First-principles data

transition-state theory on rev-vdW-DF2//r2SCAN+rVV10 predicts that the reaction HfI4 → HfI3* + I* at a full inhibitor layer of trimethoxy(propyl)silane (bound by Si(nPr)(OMe)3 → SiC6H15O3* + ½ H2; 1.9 per nm²), less one molecule per cell, on clean (0001) facet of Ru (supercell area 1.57 nm², p_gas = 10 Pa) (remark: not checked against measurements; an unconfirmed saddle; the product can fall back, so it assumes a further step that takes 1 s; with estimated vibrations) has a log10 of the site-normalised net rate (s⁻¹) at 150 °C, parallel reactions not considered of -1.6, a log10 of the site-normalised net rate (s⁻¹) at 250 °C, parallel reactions not considered of -1.2 and a log10 of the site-normalised net rate (s⁻¹) at 350 °C, parallel reactions not considered of -0.9.
transition-state theory on rev-vdW-DF2//r2SCAN+rVV10 predicts that the reaction [C2H3O2]* + Hf(NMe2)4 → NMe2* + [C2H3O2]Hf(NMe2)3* (Hf(NMe2)4 = tetrakis(dimethylamido)hafnium) at a full inhibitor layer of acetic acid (bound by AcOH + OH* → C2H3O2* + H2O; 5.7 per nm²) on wurtzite CoO(0001) with 5.7 bridging OH per nm² (a model of cobalt's native oxide) (1.40 nm² cell, gas at 10 Pa) (remark: not checked against measurements; an unconfirmed saddle; the product can fall back, so it assumes a further step that takes 1 s; this method nearly closes the oxide's gap; with estimated vibrations) has a log10 of the site-normalised net rate (s⁻¹) at 150 °C, parallel reactions not considered of -22.6, a log10 of the site-normalised net rate (s⁻¹) at 250 °C, parallel reactions not considered of -21.7 and a log10 of the site-normalised net rate (s⁻¹) at 350 °C, parallel reactions not considered of -21.2.
transition-state theory on HSE06-D3(BJ)//r2SCAN+rVV10 gives the reaction O-H* + Ru(EtCp)(NC4H4) → O-Ru(EtCp)* + pyrrole (Ru(EtCp)(NC4H4) = (ethylcyclopentadienyl)(pyrrolyl)ruthenium) on amorphous SiO2 with 4.1 OH per nm² (1.45 nm² cell, gas at 10 Pa) (remark: r2SCAN+rVV10 missed its lab check on sticking probabilities; a lower path may exist; an upper limit; one patch of a glass that a learned potential made; the slab has a lower form) a log10 of the site-normalised net rate (s⁻¹) at 150 °C, parallel reactions not considered of -5.8, a log10 of the site-normalised net rate (s⁻¹) at 250 °C, parallel reactions not considered of -1.4, a log10 of the site-normalised net rate (s⁻¹) at 350 °C, parallel reactions not considered of -0.3 and a log10 of the site-normalised net rate (s⁻¹) at 450 °C, parallel reactions not considered of 0.0.
transition-state theory on HSE06-D3(BJ)//r2SCAN+rVV10 predicts that the reaction O-H* + HfCl4 → O-HfCl3* + HCl at a full inhibitor layer of bis(dimethylamino)dimethylsilane (bound by SiMe2(NMe2)2 + H* → SiC4H12N* + C2H7N; 1.7 per nm²), less one molecule per cell, on amorphous HfO2 with 6.7 OH per nm² (1.19 nm² cell, gas at 10 Pa) (remark: not checked against measurements; from a constrained structure, not a true saddle; one patch of a glass that a learned potential made; the true top may be higher; with estimated vibrations) has a log10 of the site-normalised net rate (s⁻¹) at 150 °C, parallel reactions not considered of 2.3, a log10 of the site-normalised net rate (s⁻¹) at 250 °C, parallel reactions not considered of 3.9 and a log10 of the site-normalised net rate (s⁻¹) at 350 °C, parallel reactions not considered of 4.1.
transition-state theory on rev-vdW-DF2//r2SCAN+rVV10 predicts that the reaction RuO4 → RuO4* (between the inhibitors) at a full inhibitor layer of aniline (bound by aniline → C6H6N* + ½ H2; 5.4 per nm²), less one molecule per cell, on bare Cu(111) (1.48 nm² cell, gas at 10 Pa) (remark: not checked against measurements; from a constrained structure, not a true saddle; the adsorbed precursor is ionized, so this holds only at about one per cell; the top may be a constrained point on the way into the layer; with estimated vibrations) has a log10 of the site-normalised net rate (s⁻¹) at 150 °C, parallel reactions not considered of -7.5, a log10 of the site-normalised net rate (s⁻¹) at 250 °C, parallel reactions not considered of -6.0 and a log10 of the site-normalised net rate (s⁻¹) at 350 °C, parallel reactions not considered of -4.9.
transition-state theory on r2SCAN+rVV10 gives the reaction O-H* + MoO2Cl2 → O-MoO2Cl* + HCl at a full inhibitor layer of trimethoxy(propyl)silane (bound by Si(nPr)(OMe)3 + H* → SiC5H13O2* + CH4O; 2.3 per nm²), less one molecule per cell, on hydroxylated monoclinic ZrO₂ (1̄11) surface with a bridging OH density of 4.5 nm⁻² (supercell area 1.33 nm², p_gas = 10 Pa) (remark: not checked against measurements; an unconfirmed saddle; with estimated vibrations) a log10 of the site-normalised net rate (s⁻¹) at 250 °C, parallel reactions not considered of 4.2, a log10 of the site-normalised net rate (s⁻¹) at 400 °C, parallel reactions not considered of 4.2 and a log10 of the site-normalised net rate (s⁻¹) at 550 °C, parallel reactions not considered of 4.1.
transition-state theory on rev-vdW-DF2//r2SCAN+rVV10 predicts that the reaction AlMe3 → AlMe2* + Me* (AlMe3 = trimethylaluminium) at a full inhibitor layer of bis(dimethylamino)dimethylsilane (bound by SiMe2(NMe2)2 → SiC4H12N* + C2H6N*; 1.3 per nm²), less one molecule per cell, on bare W(110) (1.48 nm² cell, gas at 10 Pa) (remark: not checked against measurements; from a constrained structure, not a true saddle; the product can fall back, so it assumes a further step that takes 1 s; with estimated vibrations) has a log10 of the site-normalised net rate (s⁻¹) at 150 °C, parallel reactions not considered of 2.5, a log10 of the site-normalised net rate (s⁻¹) at 250 °C, parallel reactions not considered of 2.0 and a log10 of the site-normalised net rate (s⁻¹) at 350 °C, parallel reactions not considered of 1.5.
transition-state theory on rev-vdW-DF2//r2SCAN+rVV10 predicts that the reaction BCl3 → BCl2* + Cl* (opening one of the surface's Si-Si bonds) on Si(100)-(2×1), with one Cl on each dimer atom (1.18 nm² cell, gas at 10 Pa) (remark: this method missed its lab check on sticking probabilities; the product can fall back, so it assumes a further step that takes 1 s) has a log10 of the site-normalised net rate (s⁻¹) at 150 °C, parallel reactions not considered of -32.5, a log10 of the site-normalised net rate (s⁻¹) at 250 °C, parallel reactions not considered of -28.6, a log10 of the site-normalised net rate (s⁻¹) at 350 °C, parallel reactions not considered of -25.9 and a log10 of the site-normalised net rate (s⁻¹) at 450 °C, parallel reactions not considered of -24.0.